With PBEsol, we obtain for RaMgPH [P3m1] a Debye temperature from elastic constants of 266.0 K.
Calculations on Ga4Al3As7 [R3] with GFN1-xTB (tight binding) yield a Debye temperature from elastic constants of 293.6 K.
Calculations on tetragonal AlNaTe2 [I-42d, #122] with optPBE-vdW yield a Debye temperature from elastic constants of 146.8 K.
Calculations on trigonal TaZrScO6 [P-31c, #163] with PBEsol yield a Debye temperature from elastic constants of 537.8 K.
With r2SCAN, we obtain for InTe2 [P-3m1] a Debye temperature from elastic constants of 152.3 K.
Calculations on tetragonal Ru4Fe3Si [I4/mmm, #139] with PET-OMat-S (machine-learned potential) yield a Debye temperature from elastic constants of 468.4 K.
With HSE03, we obtain for monoclinic ThK4Se4 [C2/m, #12] a Debye temperature from elastic constants of 165.8 K.
Calculations on tetragonal AuMnSc2C [P4/mmm, #123] with r2SCAN (remark: not the ground state; doubtful) yield a Debye temperature from elastic constants of 428.0 K.
Calculations on tetragonal Li2CdSiTe4 [I-42m, #121] with r2SCAN yield a Debye temperature from elastic constants of 177.1 K.
With r2SCAN, we obtain for tetragonal ordered GaAs0.25Sb0.75 [I-42m, #121] a Debye temperature from elastic constants of 284.2 K.
With r2SCAN, we obtain for orthorhombic Hf5C4O [Immm, #71] a Debye temperature from elastic constants of 538.4 K.
With r2SCAN, we obtain for tetragonal SrS3 [P-421m, #113] a Debye temperature from elastic constants of 322.8 K.
Calculations on monoclinic PtPd6 [C2/m, #12] (on the lattice of Rh6Pt) with r2SCAN yield a Debye temperature from elastic constants of 299.6 K.
Calculations on monoclinic TaSc2C2 [C2/c, #15] with PBEsol yield a Debye temperature from elastic constants of 548.4 K.
Calculations on orthorhombic Pd3Rh [Pmmn, #59] (on the lattice of RhNi3) with r2SCAN yield a Debye temperature from elastic constants of 434.1 K.
With HSE06, we obtain for orthorhombic Bi2TiSb [Cmc21, #36] a Debye temperature from elastic constants of 229.4 K.
With PBEsol, we obtain for monoclinic Sn2InPd8 [C2/m, #12] a Debye temperature from elastic constants of 249.9 K.
Calculations on trigonal Al4In2As5P [P3m1, #156] with PBEsol yield a Debye temperature from elastic constants of 324.5 K and a hole effective mass (harmonic mean over directions) of 0.193 m_0.
With PBEsol, we obtain for V5Fe [Cmmm] a Debye temperature from elastic constants of 406.8 K.
Calculations on Ni2CuSb [P4/mmm] with r2SCAN yield a Debye temperature from elastic constants of 345.4 K.
With PBEsol, we obtain for orthorhombic GaHg2RbTe4 [I222, #23] (on the lattice of RbHg2InTe4) a Debye temperature from elastic constants of 110.3 K.
With r2SCAN, we obtain for PtSi2 [Pnnm] a Debye temperature from elastic constants of 393.4 K.
With HSE06, we obtain for monoclinic SnLa4PTe2 [P2/m, #10] a Debye temperature from elastic constants of 244.8 K.
With r2SCAN, we obtain for orthorhombic PbSnPt10 [Pmmm, #47] a Debye temperature from elastic constants of 203.2 K.